First-principles data

HSE06+BSE run on LuNbO4 [P2/c] (remark: doubtful) finished: binding energy of the lowest direct exciton = 0.922 eV, refractive index at 589 nm with excitons = 2.269